Calculated properties

DFT (r2SCAN) run on a-In–Ga–Zn–O with cation ratio In:Ga:Zn = 2:1:3, Zn atom (with a share of the trapped electrons; neighbours O at 1.98, 2.02 and 2.11 Å; nearest metal In at 2.62 Å; 1.27 Å from the defect) at an O vacancy (charge 0; the missing O was bonded to 2 In and 1 Zn; nearest metals Zn at 1.3 Å, In at 2.1 Å, In at 2.2 Å, Ga at 2.9 Å and Ga at 3.0 Å) (remark: such values missed their lab check; a learned potential made the glass) finished: electric quadrupole interaction constant C_Q(⁶⁷Zn) = 19.2 MHz, quadrupolar asymmetry parameter η_Q = 0.68
r2SCAN on r2SCAN+rVV10 geometries run on (-111)-oriented monoclinic HfO₂ with a hydroxylated surface holding 2.3 terminal OH, 2.3 bridged OH and 2.3 H₂O per square nanometre, C atom (in C6H19HfN3; bonded to 3 H and N; C-N 1.47 Å; one of 2 alike) of reacted Hf(NMe2)4 (split into C6H19HfN3 (with H from the slab, on Hf and O) and C2H7N (with H from the slab, with no bond to the surface)), coverage 0.76 per nm² (remark: other products may be lower) finished: initial-state Bader charge of C (no core hole) = 0.35 e, q_Bader(C) with the core hole (hole charge included) = -0.79 e, extra electrons in the adsorbate's Bader volumes with the core hole relative to the ground state (overestimate of charge transfer) = 0.16, difference between the highest and lowest initial-state C 1s shifts of like atoms = 0.10 eV
PBE0-D3(BJ)/SMD//B3LYP-D4 with 12 explicit outer waters run on aqueous-phase process [Bi(H₂O)₈]³⁺ + C₁₀H₁₂N₂O₈⁴⁻ → [Bi(C₁₀H₁₂N₂O₈)(H₂O)₂]⁻ + 6 H₂O, ligand, in any protonation state: ethylenediaminetetraacetate (remark: the same calculation in ωB97M-V/SMD missed its lab check; the method's mean absolute error on like measurements is 3.3 log units) finished: log stability constant (log₁₀ K) at 25 °C = 42.9
optB88-vdW on rev-vdW-DF2 geometries run on bare Au(111), ordered monolayer of the alcohol C10H5F17O (R-OH → RO* + ½ H2, R = 1H,1H,2H,2H-perfluorodecyl), 2.75 molecules per nm², 1 per cell (remark: not checked against measurements; without the herringbone reconstruction) finished: monolayer formation energy per molecule from the uncoated substrate and the vapor (negative values favorable) = -0.27 eV
harmonic transition-state theory on optB88-vdW//rev-vdW-DF2 run on bond cleavage in Mo(NH₃)P(PF₃)₂* yielding Mo(NH₃)(PF₃)₂* and P* on the Mo/N-terminated (001) facet of β-phase Mo₂N (remark: the same calculation in rev-vdW-DF2 missed its lab check on barriers; only an estimate, as no saddle converged) finished: log10 of the forward rate constant in s⁻¹ at 200 °C = 10.1, log10 of the forward rate constant in s⁻¹ at 300 °C = 10.4, log10 of the forward rate constant in s⁻¹ at 400 °C = 10.7, common logarithm of the rate constant of the back reaction in s⁻¹ per site, at 300 °C and unit coverages = 11.5
transition-state theory on rev-vdW-DF2//r2SCAN+rVV10 run on Si(100)-(2×1) passivated with one H per dimer atom (two per dimer), etch step (*Si)SiBr3 + Br(g) → *Si• + SiBr4(g) (Br• breaking the last Si-Si back bond; once the site has reacted with 2 HBr), 1.18 nm² cell (remark: r2SCAN+rVV10 missed its lab check on barriers; a barrierless path may exist; semilocal DFT tends to lower or remove radicals' barriers; the path was followed in a higher electronic state; without the halogen atom's spin-orbit coupling) finished: log10 r (r in s⁻¹ per free site) from the gas phase at 1 Torr, 250 °C = 3.9, log10 r (r in s⁻¹ per free site) from the gas phase at 1 Torr, 600 °C = 4.0
CCSD(T)//ωB97X-D3(BJ) run on gas-phase insertion reaction of SiHCl with ZrCl₄ giving Zr(SiHCl₂)Cl₃ (remark: the same calculation in ωB97M-V missed its lab check on transition metals' reaction enthalpies; the bond is only partly broken in the product) finished: molar reaction enthalpy Δ_rH at T = 298 K = -88.1 kJ mol⁻¹
LAK on r2SCAN geometries run on amorphous In-Ga-Zn oxide (In:Ga:Zn = 1:4:1), Ga atom (neighbours O at 1.86, 1.88, 1.90, 2.05 and 2.10 Å; nearest metal Zn at 3.08 Å; 4.56 Å from the defect) at an O vacancy with one H 3.7 Å away (charge 0; as H on metal; the missing O was bonded to 3 Ga; the metals nearest to the vacant site are Ga at 1.5 Å, Zn at 2.1 Å, Ga at 2.6 Å, Ga at 3.1 Å and In at 4.0 Å) (remark: not checked against measurements; a learned potential made the glass; the isotropic part lacks core polarization; this form is never the stable one in HSE06) finished: A_iso(⁶⁹Ga) = 21.2 MHz, principal hyperfine parameter A_ii(⁶⁹Ga), smallest by absolute value = 20.1 MHz, intermediate-magnitude principal value of the ⁶⁹Ga hyperfine tensor = 20.6 MHz, ⁶⁹Ga HFC tensor principal value of greatest magnitude = 22.7 MHz
HISS run on cubic diamond (C), Ge substitutional adjacent to interstitial H, net spin 0 μB at charge +1 and 1 μB at charge 0 (remark: it has rearranged away from the named sites; the pair isn't bound at some charges; such values missed their lab check) finished: PL FWHM (0 K, electron capture, initial charge +1) = 0.70 eV, emission linewidth at 0 K for hole capture by the 0 charge state = 0.19 eV
r2SCAN+rVV10 on rev-vdW-DF2 geometries run on bare (110)-oriented tantalum surface, ordered monolayer of the carboxylic acid C12H24O2 (R-COOH → RCOO* + ½ H2, R = undecyl), 4.35 molecules per nm², 1 per cell (remark: not checked against measurements) finished: substrate workfunction (WF) before SAM deposition = 5.01 eV
r2SCAN+rVV10 run on bare Ir(111), C atom (in CH3; bonded to 3 H, and to Ir of the surface) of the adsorbed product of the step AlMe2(OiPr) → AlMe(OiPr)* + Me*, coverage 0.98 per nm² (remark: the product may have lower forms) finished: C-H bond distance = 1.09 angstrom, interatomic distance of the C-Ir bond (adsorbate to substrate) = 2.11 angstrom, height above the topmost non-hydrogen atom of the adsorbate-free surface = 2.2 angstrom
DFT (r2SCAN) run on cubic Y₂O₃, Si-for-Y substitution, on the Y site with 6 O neighbours at a mean 2.28 Å, net spin 1 μB at charge 0 and 0 μB at charge -1, in a metastable form at charge -1 (remark: one charge is never the lowest (negative U); one charge would lose its carrier to a band; the host itself traps this carrier about as well; this method missed its lab check) finished: E(0/-1) - E_VBM = 4.84 eV, E_CBM - E(0/-1) = -0.17 eV
transition-state theory with Eckart tunneling on ωB97M-V//ωB97X-D3(BJ) run on gas-phase formation of GeCl₃F and SiClF₃ from GeCl₄ and SiF₄ via ligand exchange (remark: not checked against measurements) finished: high-pressure-limit log₁₀(reaction efficiency per collision) at 100 °C = -27.7, high-pressure-limit log₁₀(reaction efficiency per collision) at 200 °C = -22.8, high-pressure-limit log₁₀(reaction efficiency per collision) at 300 °C = -19.6, high-pressure-limit log₁₀(reaction efficiency per collision) at 400 °C = -17.4
HSE06 ΔSCF on r2SCAN+rVV10 geometries run on hydroxylated hexagonal La2O3(0001), with 10.0 OH per nm², C atom (in C4H13N2OZr; bonded to 3 H and N; one of 4 alike) of the adsorbed product of the step O-Zr(NMe2)3* + H2O → O-Zr(NMe2)2(OH)* + HNMe2 (earlier: Zr(NMe2)4 binds at O-H and loses NMe2 as HNMe2), coverage 0.83 per nm² (remark: its lab check passed, but had no case like this; one of several forms of this termination; the surface is metastable, as it has a lower form; the product may have lower forms; a little less sure, as it converged slowly) finished: C 1s binding energy (referenced to the vacuum level of the adsorbate-free surface, calibrated to one measured line) = 289.18 eV
PBE0-D3(BJ) on r2SCAN+rVV10 geometries run on amorphous Si:H at 10 at.% H concentration (cell composition H₁₂Si₁₀₈), reaction Si-H + CH3OH → Si-OCH3 + H2 of one molecule with one Si-H bond, at one 1.5 Å bond picked as typical, with the attacked Si bonded to H at 1.50, Si at 2.33, Si at 2.35 and Si at 2.48 Å, and the leaving H to 1 Si (remark: barely checked against measurements; a learned potential made the glass; other bonds change too; probably about 0.2 eV too low, to judge by coupled cluster on molecules; the highest of 2 saddles) finished: E_a (from the molecule's lowest state next to the bond) = 2.33 eV
r2SCAN+rVV10 run on AlN(10-10), with one NH2 on each top Al and one H on each top N, surface N atom (bonded to 2 H and Al, and to Zr of the adsorbate; donating an H bond to N; 0.1 Å above the adsorbate-free surface's top heavy atom) beside the adsorbed product of the step N-H* + ZrCp(NMe2)3 → N-Zr(C5H5)(NMe2)2* + HNMe2, coverage 1.08 per nm² (remark: the product may have lower forms) finished: N-H bond distance = 1.02 angstrom, N-Al bond distance = 1.87 angstrom, surface–adsorbate N–Zr bond length = 2.53 angstrom, H-bond distance between its own H and the accepting N atom = 2.18 angstrom
ωB97X-D3(BJ) run on intermediate of the gas-phase addition Mo((CH3)3CN)2Cl2 + BH3 → MoH(BH2NC(CH3)3)((CH3)3CN)Cl2, singlet, with both the old and the new bonds finished: r_B–H (bond cleaved in the reaction) = 1.26 angstrom, Mayer bond order of the reaction's scissile B–H bond = 0.70, Mo–H separation for the bond created by the reaction = 2.10 angstrom, Mayer bond order of the Mo–H bond formed in the reaction = 0.26, B–N separation for the bond created by the reaction = 1.58 angstrom, Mayer bond order of the B–N bond formed in the reaction = 0.65
HSE06 on r2SCAN+rVV10 geometries run on polar Pca2₁ HfO₂ containing Nd on 6.25% of cation sites together with compensating O-site vacancies on 1.56% of O sites, (111) film at +2% biaxial strain, one quasi-random Hf30Nd2O63 cell, uniform polarization reversal with oxygen crossing the cation planes, through Pbcm (remark: not checked against measurements) finished: ferroelectric switching barrier = 189.6 meV per formula unit
LAK on r2SCAN geometries run on amorphous indium zinc oxide with an atomic In:Zn ratio of 1:3, O atom (bonded to 1 In and 3 Zn; 2.62 Å from the defect) at an O vacancy holding one H (charge +1; as H on metal; the missing O was bonded to 1 In and 3 Zn; nearest metals In at 1.8 Å, Zn at 2.1 Å, Zn at 2.2 Å, Zn at 2.2 Å and In at 3.3 Å) (remark: such values missed their lab check; a learned potential made the glass) finished: ¹⁷O C_Q = -1.41 MHz
B3LYP-D4/C-PCM with no outer waters run on [Ga(C₂H₄NO₂)₃] in water, octahedral, singlet, ligand bound by 3 amine N and 3 carboxyl O; ligand, in any protonation state: glycinate finished: largest harmonic wavenumber = 3546 1/cm
HSE06 on r2SCAN geometries run on amorphous indium zinc oxide with an atomic In:Zn ratio of 5:1, In atom (neighbours O at 2.11, 2.12, 2.17, 2.24 and 2.39 Å; H at 1.81 Å; nearest metal In at 3.29 Å; 1.81 Å from the defect) at interstitial H (charge -1; as H on metal; nearest metals In at 1.8 Å, In at 2.1 Å, In at 2.8 Å, In at 3.1 Å and In at 3.2 Å) (remark: such values missed their lab check, which had only other elements; a learned potential made the glass; usually not the lowest form at this charge) finished: nuclear quadrupole interaction constant C_Q(¹¹⁵In) = 166 MHz, quadrupolar asymmetry parameter η_Q = 0.25
HSE06 on r2SCAN+rVV10 geometries run on AbbA BccB stacking configuration of a parallel GaSe bilayer, at -4% biaxial strain, sites lettered from the bottom, anions in capitals (remark: not checked against measurements) finished: calculated bandgap = 2.87 eV
r2SCAN+rVV10 run on orthorhombic Sb₂S₃, interstitial Ti (remark: the guest may have taken a host atom's site; this charge state isn't settled) finished: nearest-neighbor Ti-S distance (charge state 0) = 2.29 angstrom, nearest-neighbor Ti-S distance (charge state -2) = 2.28 angstrom
harmonic transition-state theory on r2SCAN+rVV10//rev-vdW-DF2 run on reaction MoH2(EtCp)2* → MoH2(cyclo[C(CH2CH2)CHCHCHCH])(EtCp)* + H* on Mo(110) precovered with 1.7 (EtCp) per nm², 1.75 nm² cell (remark: the same calculation in rev-vdW-DF2 missed its lab check on clean surfaces' barriers; may be too fast, as any rise to the separated fragments isn't counted) finished: log10 of the probability of reaction per impinging gas molecule at 300 °C, provided the layer does not block it = 0.0